Simulation summary

## Ge(111) whose top-layer Ge atoms each carry one H, etch step (*Ge)SiCl3 + Cl(g) → *Ge• + SiCl4(g) (Cl• breaking the last Si-Ge back bond, from the Si side), 1.25 nm² cell
r²SCAN+rVV10 results
remark: its electronic state is in doubt; without the halogen atom's spin-orbit coupling
reaction ZPE change, ΔZPE_rxn (separated products minus separated reactants): 0.01 eV

## anatase TiO2(001) with a terminal hydroxyl coverage of 4.7 OH/nm², reaction O-H* + O-Ti(C5H5)(NMe2)2* → (O)2Ti(C5H5)(NMe2)* + HNMe2 (later ligand exchange; following O-H* + TiCp(NMe2)3 → O-Ti(C5H5)(NMe2)2* + HNMe2; the grafted Ti is bonded to one O of the surface), 1.28 nm² cell
r²SCAN+rVV10 results
change in the reaction energy on including ZPE, with the products fully separated: 0.01 eV